First-principles data

When cyclo[CH2CH2CHCHCH2CHCHCH]* → cyclo[CH2CHCHCHCH2CHCHCH]* + H* on Al-terminated θ-CuAl2(001) is calculated with harmonic transition-state theory on r2SCAN+rVV10//rev-vdW-DF2 (remark: the same calculation in rev-vdW-DF2 missed its lab check on barriers), the log10 kf(200 °C) in s⁻¹ is 0.4, the log10 kf(300 °C) in s⁻¹ is 2.6, the log10 kf(400 °C) in s⁻¹ is 4.1 and the log10 of the site-normalized backward rate constant in s⁻¹ at unit coverages, 300 °C is 3.8.
When the reaction Ru(PhEt)(Et-chd) → Ru(PhEt)* + Et-chd* (Ru(PhEt)(Et-chd) = (1-ethyl-1,4-cyclohexadiene)(ethylbenzene)ruthenium) at a full inhibitor layer of butanethiol (bound by BuSH → C4H9S* + ½ H2; 5.6 per nm²) on clean TiN(100) surface (at a gas pressure of 10 Pa, in a 1.78 nm² simulation cell) is calculated with transition-state theory on rev-vdW-DF2//r2SCAN+rVV10 (remark: not checked against measurements; from a constrained structure, not a true saddle; its electronic state is in doubt; the inhibitors move aside, over an unknown barrier; the reference layer relaxed to a lower form; with estimated vibrations), the log10 of the forward rate constant from the adsorbed state (s⁻¹) at 250 °C is -71.3.
We ran DFT (LDA) on an antiparallel bilayer of SnS2 on GaSe midway between AbbA BaC and AbbA CbA stacking (sites lettered from the bottom, anions in capitals, strained to a common lattice) (remark: not checked against measurements) and found that its relative energy ΔE referenced to AbbA BaC stacking is 16.85 meV per unit cell, its distance from the top atomic plane of the lower layer to the bottom atomic plane of the upper layer is 3.077 Å and its ΔV (top vacuum − bottom vacuum) is -113.3 mV.
We ran LAK on r2SCAN geometries on an O atom (bonded to 3 Ga; 3.41 Å from the defect) at an O vacancy holding two H (charge +2; as one H on metal and a hydroxyl; the missing O was bonded to 3 Ga; nearest metals Ga at 1.8 Å, Ga at 1.8 Å, Ga at 2.6 Å, Ga at 3.1 Å and Ga at 3.5 Å) in amorphous Ga2O3 (remark: such values missed their lab check; a learned potential made the glass) and found that its NQCC C_Q for ¹⁷O is 4.81 MHz.
When an In atom (bonded to 6 O; 2.52 Å from the defect) at interstitial H (charge +1; as a hydroxyl; nearest metals Zn at 2.2 Å, Ga at 2.4 Å, In at 2.5 Å, In at 2.8 Å and In at 2.9 Å) in amorphous In-Ga-Zn oxide (In:Ga:Zn = 5:1:3) is calculated with DFT (r2SCAN) (remark: such values missed their lab check, which had only other elements; a learned potential made the glass), the ¹¹⁵In quadrupolar coupling constant C_Q is -140 MHz and the EFG asymmetry parameter η is 0.63.
We ran rev-vdW-DF2//r2SCAN+rVV10 on the reaction [C5H14NSi]* + SiH2I2 → I* + [C5H14NSi]SiH2I* at a full inhibitor layer of (dimethylamino)trimethylsilane (bound by SiMe3(NMe2) → SiC5H14N* + ½ H2; 2.0 per nm²) on W(110) (clean surface) (1.48 nm² supercell) (remark: not checked against measurements) and found that its apparent activation energy relative to the separated reactants is 0.21 eV and its barrier height measured from the adsorbed state is 0.60 eV.
When a Ga atom (neighbours O at 1.82, 1.89, 1.89 and 1.91 Å; nearest metal Zn at 2.76 Å; 2.76 Å from the defect) at interstitial H (charge 0; as H on metal; nearest metals Zn at 1.7 Å, Ga at 2.8 Å, Ga at 2.8 Å, Zn at 3.0 Å and Zn at 3.1 Å) in amorphous In-Ga-Zn oxide (In:Ga:Zn = 1:3:2) is calculated with HSE06 on r2SCAN geometries (remark: a learned potential made the glass; the structure isn't a minimum in HSE06; this form is never the stable one in HSE06), the Ns↑ − Ns↓ in the atom's PAW sphere is -0.001 electrons, the p component of the local spin magnetization in the PAW sphere is -0.002 electrons and the local d spin magnetization in the PAW sphere is 0.000 electrons.
When HfCl4 adsorbed on a full inhibitor layer of acetylacetone (enol) (bound by Hacac → C5H7O2* + ½ H2; 2.5 per nm²), less one molecule per cell, on Ru(0001) (clean surface) (1.57 nm² supercell) is calculated with transition-state theory on optB88-vdW//r2SCAN+rVV10 (remark: not checked against measurements; with estimated vibrations), the activation energy of non-dissociative desorption at 250 °C (Arrhenius) is 1.43 eV, the log10 of the rate coefficient for molecular desorption in s⁻¹ at 150 °C is 0.5, the log10 of the rate coefficient for molecular desorption in s⁻¹ at 250 °C is 3.8 and the log10 of the rate coefficient for molecular desorption in s⁻¹ at 350 °C is 6.0.
We ran HISS on O-site N in amorphous Ga-Zn mixed oxide ([Ga]:[Zn] = 1:1) (O site, originally CN = 3 with r(O–Ga) = 1.83, 1.84 Å and r(O–Zn) = 1.98 Å, EC − EF = 0, w.r.t. ½N2 and ½O2) (remark: a learned potential made the glass; not checked against measurements, and a related check on crystals missed; a single hole may be bound too weakly; one site in one model) and found that its E_f (q = 0) is 4.59 eV.
When the reaction SiCl2N(CH3)2* → SiClN(CH3)2* + Cl* on Si-terminated tetragonal WSi2(112) is calculated with rev-vdW-DF2 (remark: not checked against measurements), the surface reaction energy ΔE, each adsorbate in its own cell is -0.08 eV.
We ran r2SCAN+rVV10 on the band of the rock of CH3 bonded to Si (mixed with the antisymmetric Si-C stretch of CH3 bonded to Si; the 2nd highest in wavenumber of 3 such; 2 modes per cell) at the reacting site after the step Si-H* + SiMe3(NMe2) → Si-SiMe3* + HNMe2 on dimerized Si(100) slab (2×1 reconstruction, one terminal H per dimer atom) (cell area 1.2 nm²) (remark: not checked against measurements; this method's intensities are noisy on Si and Ge, and weak ones by twofold or more; the product may have lower forms) and found that its infrared intensity I⊥ (per cell, field perpendicular to the surface plane) is 3.1 km/mol.
When the reaction Hf(NEtMe)4 → Hf(NEtMe)3* + NEtMe* (dissociative adsorption) on clean wurtzite ZnO(10-10) surface (1.34 nm² surface cell) is calculated with RPBE//r2SCAN+rVV10 (remark: not checked against measurements; charge probably enters the slab's conduction band, so it's sensitive to the k-mesh and method; other bonds change too), the reaction energy from separated reactants to product is 0.65 eV.